Calculated properties

Within r2SCAN+rVV10, an Ir cluster of 5 atoms on the Si(111) surface, each top Si site bearing a single CH3 (remark: this method missed its lab check; reactions weren't searched for, so a lower one may exist) is found to have an energy of a form that breaks surface bonds, relative to the lowest intact form of -1.91 eV. Within LAK ΔSCF on r2SCAN geometries, an In atom (neighbours O at 2.12, 2.17, 2.17, 2.22, 2.26 and 2.27 Å; nearest metal Ga at 2.97 Å) in amorphous InGaZnO4 (a-InGaZnO4) (pristine, quenched model 8) (remark: not checked against measurements; a learned potential made the glass) is found to have a core-level In 3d binding-energy shift (relative to its element's mean in the defect-free film) of 0.31 eV. An F atom (bonded to Si, and to Hf of the surface) of intact adsorbed SiF4 on amorphous HfO2 with 6.7 OH per nm² (coverage 0.84 per nm²) was studied in r2SCAN on r2SCAN+rVV10 geometries (remark: one small patch, and a learned potential made the glass), where its Bader charge of F (ground state) equals -0.82 e, its Bader charge of F (with the core hole, counting its charge) equals -0.04 e and its adsorbate's gain of Bader electrons with the core hole (which overstates the charge transfer) equals 0.18. decomposition of adsorbed SiH3OH to adsorbed SiH3 and adsorbed OH on the Mo(321) surface was studied in rev-vdW-DF2 (remark: this method missed its lab check; it probably has a faster way to split), where its activation barrier from the adsorbed reactant equals 0.25 eV and its energy of the transition state relative to the gas-phase reactant equals -2.15 eV. CH3C(O)CHC(CH2)O* → CH3CCHC(CH2)O* + O* on Si-precovered Co/Si-terminated CoSi(100) (15.4 Si/nm²) (periodic surface cell of 1.17 square nanometres) was studied in optB88-vdW//rev-vdW-DF2 (remark: the same calculation in rev-vdW-DF2 missed its lab check on clean surfaces' barriers; the surface itself rearranges; an adsorbed state may be short-lived; the layer rearranges into a higher form than its reference, and a lower one may exist), where its activation barrier from the adsorbed reactant equals 0.37 eV. Within HSE06-D3(BJ)//r2SCAN+rVV10, the etch step (*O)2SiF2 + HF(g) + HF(g) → (*O)SiF3 + *OH + HF(g) (HF breaking the Si-O back bond, with a second HF as the proton's relay) on α-quartz SiO2(0001) with 9.7 geminal silanols per nm² (1.44 nm² cell) (remark: r2SCAN+rVV10 missed its lab check on barriers; a higher saddle may lie on the way; the saddle covers only a later part of the step; the saddle covers only part of the step) is found to have a reverse barrier (from the adsorbed products) of 0.66 eV. A substitutional carbon impurity at the indium site (CIn) in InP (indium phosphide) (charge state 0, 1 unpaired spin, C displaced from the lattice site, defect density 1e20 cm⁻³, RTA at 300 K) was studied in PBEsol (partly with r2SCAN force constants) + T-matrix and Boltzmann transport (remark: the same calculation in r2SCAN missed its lab check; leaves out scattering by the defect's spin or reorientation), where its phonon frequency (below which 50% of the heat is carried) equals 0.92 THz and its phonon mean free path (below which 50% of the heat is carried) equals 460 nm. An O atom (neighbours Zn at 1.87 Å (which has 3 O), In at 2.17 Å (6 O), In at 2.20 Å (5 O), In at 2.25 Å (5 O); 2.56 Å from the defect) at an O vacancy (charge +2; the missing O was bonded to 2 In, 1 Ga and 1 Zn; nearest metals In at 2.4 Å, In at 2.5 Å, Zn at 2.6 Å, Ga at 2.8 Å and Zn at 2.9 Å) in non-crystalline In–Ga–Zn oxide with [In]:[Ga]:[Zn] = 2:1:3 was studied in LAK ΔSCF on r2SCAN geometries (remark: not checked against measurements; a learned potential made the glass; without the cell's charged background, about 0.2 eV higher per unit of positive charge), where its core-level O 1s binding-energy shift (relative to its element's mean in the defect-free film) equals 0.83 eV. Interstitial titanium (Ti(i)) in bixbyite indium oxide (No. 206) was studied in r2SCAN with HSE06 band edges (remark: a lower state may be missing; a further charge may be stable), where its highest stable charge equals 4 e and its lowest stable charge equals 2 e. Within transition-state theory on r2SCAN+rVV10, HfCl4 adsorbed on a full inhibitor layer of acetylacetone (enol) (bound by Hacac + OH* → C5H7O2* + H2O; 3.1 per nm²), less one molecule per cell, on amorphous Ta2O5 with 4.7 OH per nm² (1.27 nm² cell, gas at 10 Pa) (remark: not checked against measurements; one patch of a glass that a learned potential made; the slab has a lower form; with estimated vibrations) is found to have a log10 of the equilibrium fractional coverage by the intact molecule, ignoring reactions (250 °C) of 0.0. Within HSE06 hybrid DFT, a substitutional selenium impurity at the carbon site (SeC) in 4H-silicon carbide (at the h site of C, total magnetic moment 1 μ_B for q = +1 and 0 μ_B for q = 0) (remark: from an extrapolated curve; such barriers missed their lab check, and real ones can be far lower) is found to have a classical capture barrier from the configuration-coordinate curves (electron capture at charge +1) of 0.01 eV. Within RPBE//rev-vdW-DF2, decomposition of adsorbed CCCCC to adsorbed CCC and adsorbed C2 on the Ru(10-15) surface is found to have an activation barrier from the adsorbed reactant of 0.80 eV. Within rev-vdW-DF2, CH2C* on Si/Ti-terminated Ti5Si3(0001) (remark: this method missed its lab check; the program warned about an electronic state) is found to have a formation energy (against CH4(g) and H2(g)) of 1.27 eV. Within r2SCAN with semicore states, an In atom (bonded to 5 O at 2.12 to 2.25 Å) in amorphous InGaO_x (In/Ga = 2/1) (pristine, quenched model 1) (remark: such values missed their lab check, which had only other elements; a learned potential made the glass; the sign means little, as η is near 1) is found to have a quadrupole coupling C_Q of ¹¹⁵In of 249 MHz. Within r2SCAN+rVV10, the etch step COF2(g) → COF (on 1 Al and 1 N) + F (on 1 Al) (COF2 breaking its C-F bond) on pristine AlN(10-10) (lateral cell size: 0.93 nm²) (remark: not checked against measurements) is found to have a reaction energy (from the separated reactants to the product) of -5.23 eV. an N vacancy near the interface of Si3N4 on the polar faces of Al0.25Ga0.75N (2.3 Å into the amorphous Si3N4 from interface 2, the N face, (000-1), of Al0.25Ga0.75N against Si3N4, at a site bonded to 3 Si, Fermi level at the VBM of Al0.25Ga0.75N, against N2 molecules) was studied in r2SCAN meta-GGA (remark: one site in one model; the defect moves or rebonds away from this site; a lower state of another sort isn't counted; not converged with the cell's size; not checked against measurements), where its formation energy (charge +2) equals -0.87 eV. Within r2SCAN on HSE06 geometries, an aluminum–oxygen divacancy (VAl–VO) in θ-alumina (charge -2, spin 1/2, on the Al site with 4 O at a mean 1.77 Å and the O site with 3 Al at a mean 1.83 Å, about Cs symmetry, nucleus: O with 3 Al at 1.77 to 1.89 Å, 1.86 Å from the atom with the most spin, mean of 2 alike) (remark: in a test radical the isotropic part was over 25% off the all-electron value) is found to have an isotropic ¹⁷O hyperfine coupling a of -19.2 MHz and an axial ¹⁷O hyperfine coupling b (A∥ = a + 2b) of -2.33 MHz. Within LC-ωPBE-D3(BJ)/SMD//B3LYP-D4, the aqueous-phase reaction of H2O with Si(OH)3-SiH3 (Si cluster model) that breaks the Si-Si bond (neat H₂O, associative path, 2 added explicit H₂O) (remark: this method missed its lab check; in ωB97M-V/SMD it lies below a neighboring minimum, so is no barrier from that side) is found to have a Gibbs energy of the first transition state relative to the separated reactants (Si-O forms and 2 H transfers, 25 °C) of 95.0 kJ/mol, a Gibbs energy of the second transition state relative to the separated reactants (H transfer, 25 °C) of 91.6 kJ/mol and a Gibbs energy of the fourth transition state relative to the separated reactants (H transfer, 25 °C) of 97.4 kJ/mol. Within ωB97M-V//r2SCAN+rVV10 with a CCSD(T) cluster correction, the reaction Ge2H6 → Ge2H5* + H* (with the H going to the surface's N, opening one of the surface's Si-N bonds) on NH2/NH-terminated amorphous Si3N4 (4.3 NH2/nm², 4.3 NH/nm²) (1.16 nm² periodic slab model) (remark: r2SCAN+rVV10 missed its lab check on barriers; its edge-sharing tetrahedra may be unusually reactive; one patch of a glass that a learned potential made; the slab has a lower form) is found to have a transition-state energy (relative to the separated reactants) of 0.55 eV. Within r2SCAN-D4//ωB97X-D3(BJ), the gas-phase dissociative electron attachment e⁻ + AlMeI → AlMe + I⁻ (remark: not checked against measurements) is found to have a thermochemical threshold energy at 0 K of -0.50 eV. dissociative electron capture by gaseous HNSi to give SiN + H⁻ (parent molecule: iminosilylene) was studied in ωB97M-V//ωB97X-D3(BJ) (remark: not checked against measurements), where its thermochemical threshold energy at 0 K equals 4.71 eV. an ordinary bond between two As atoms in the near-interface region of Al2O3 on (001)-oriented, As-terminated In0.5Ga0.5As (1.2 Å into the In0.5Ga0.5As from interface 1, the upper As-terminated (001) face of In0.5Ga0.5As against Al2O3, total charge 0, reaction: among the atoms of As-As + HF, a step that breaks As-As, Al-O and F-H and forms As-As, As-H, Al-F and Al-F) was studied in r2SCAN+rVV10 (remark: one path at one site in one model; a more direct path may be much lower; an end point may not be fully relaxed; not checked against measurements), where its reverse barrier equals 1.79 eV. Interstitial hydrogen (H(i)) in GaN (gallium nitride) (defects of charge -1 at 1 × 10²⁰ cm⁻³, no scattering by free electrons or holes) was studied in PBEsol (partly with r2SCAN force constants) + T-matrix and Boltzmann transport (remark: the same calculation in r2SCAN missed its lab check on dopants that give free carriers; the defect's scattering is probably a little low), where its mean phonon-defect scattering rate (1 THz) equals 0.069 ns⁻¹, its mean phonon-defect scattering rate (1.5 THz) equals 0.35 ns⁻¹, its mean phonon-defect scattering rate (2 THz) equals 1.1 ns⁻¹, its mean phonon-defect scattering rate (3 THz) equals 8.8 ns⁻¹, its mean phonon-defect scattering rate (4 THz) equals 53 ns⁻¹ and its mean phonon-defect scattering rate (6 THz) equals 25 ns⁻¹. Within GGA-PBEsol, the (110) twin boundary in monoclinic ZrO2 (remark: not checked against measurements; a lower structure may exist) is found to have a grain boundary energy of 0.466 J/m².